[r2SCAN shifted to the HSE06 gap] CuHPO3·2H2O in P212121: long-wavelength refractive index = 1.60, high-frequency dielectric constant ε_∞ = 2.55, refractive index n (λ = 589 nm) = 1.61, birefringence Δn at long wavelengths = 0.036, birefringence at 589 nm = 0.040, V_d = 46
[r2SCAN shifted to the HSE06 gap] AlNaSe₂ in I4/mcm, tetragonal: long-wavelength refractive index = 2.29, high-frequency dielectric constant ε_∞ = 5.24, refractive index n (λ = 589 nm) = 2.40, birefringence Δn at long wavelengths = 0.129, birefringence at 589 nm = 0.145, V_d = 16
[r2SCAN+rVV10 shifted to the HSE06 gap] La₃Se₆Y in Pnnm, orthorhombic: long-wavelength refractive index = 2.75, high-frequency dielectric constant ε_∞ = 7.58, refractive index n (λ = 589 nm) = 3.05, birefringence Δn at long wavelengths = 0.045, birefringence at 589 nm = 0.065, photon energy at which the direct absorption coefficient reaches 1 μm⁻¹ = 1.73 eV
[r2SCAN+rVV10 shifted to the HSE06 gap] Br₆GaRbZr in P3̄1c, trigonal: long-wavelength refractive index = 2.00, high-frequency dielectric constant ε_∞ = 4.00, refractive index n (λ = 589 nm) = 2.18, birefringence Δn at long wavelengths = 0.161, birefringence at 589 nm = 0.308, V_d = 4.7
[r2SCAN shifted to the HSE06 gap] BaH₆Si in R3̄m, rhombohedral: long-wavelength refractive index = 2.00, high-frequency dielectric constant ε_∞ = 4.01, refractive index n (λ = 589 nm) = 2.07, birefringence Δn at long wavelengths = 0.004, birefringence at 589 nm = 0.007, V_d = 23
[r2SCAN+rVV10 shifted to the HSE06 gap] Cl₅Cs₄Rb in Immm, orthorhombic: long-wavelength refractive index = 1.57, high-frequency dielectric constant ε_∞ = 2.47, refractive index n (λ = 589 nm) = 1.59, birefringence Δn at long wavelengths = 0.001, birefringence at 589 nm = 0.001, V_d = 49
[r2SCAN+rVV10 shifted to the HSE06 gap] CaK₄S₁₂U₃ in Im3̄m, cubic: long-wavelength refractive index = 2.94, high-frequency dielectric constant ε_∞ = 8.63, refractive index n (λ = 589 nm) = 2.17, photon energy at which the direct absorption coefficient reaches 1 μm⁻¹ = 1.29 eV, calculated optical absorption onset relative to E_g = 0.03 eV, photon energy at which the direct absorption coefficient reaches 10 μm⁻¹ = 1.38 eV
[r2SCAN shifted to the HSE06 gap] As₂Ba₂O₂Zn₃ in I4/mmm, tetragonal: long-wavelength refractive index = 2.87, high-frequency dielectric constant ε_∞ = 8.23, refractive index n (λ = 589 nm) = 3.16, birefringence Δn at long wavelengths = 0.001, birefringence at 589 nm = 0.223, photon energy at which the direct absorption coefficient reaches 1 μm⁻¹ = 1.28 eV
[r2SCAN+rVV10 shifted to the HSE06 gap] Cl₁₀Hg₃Rb₄ in I4/mmm, tetragonal: long-wavelength refractive index = 1.87, high-frequency dielectric constant ε_∞ = 3.50, refractive index n (λ = 589 nm) = 1.96, birefringence Δn at long wavelengths = 0.001, birefringence at 589 nm = 0.009, photon energy at which the direct absorption coefficient reaches 1 μm⁻¹ = 2.67 eV
[r2SCAN+rVV10 shifted to the HSE06 gap] Br₆CdKY in P3̄1c, trigonal: long-wavelength refractive index = 1.81, high-frequency dielectric constant ε_∞ = 3.27, refractive index n (λ = 589 nm) = 1.85, birefringence Δn at long wavelengths = 0.021, birefringence at 589 nm = 0.025, V_d = 27
[r2SCAN shifted to the HSE06 gap] KRhF4 in P21/c: long-wavelength refractive index = 1.72, high-frequency dielectric constant ε_∞ = 2.96, refractive index n (λ = 589 nm) = 1.78, birefringence Δn at long wavelengths = 0.094, birefringence at 589 nm = 0.146, V_d = 15
[r2SCAN shifted to the HSE06 gap] K2CuRhCl6 in Fm-3m: long-wavelength refractive index = 2.44, high-frequency dielectric constant ε_∞ = 5.93, refractive index n (λ = 589 nm) = 3.07, photon energy at which the direct absorption coefficient reaches 1 μm⁻¹ = 2.36 eV, calculated optical absorption onset relative to E_g = 0.90 eV, photon energy at which the direct absorption coefficient reaches 10 μm⁻¹ = 2.43 eV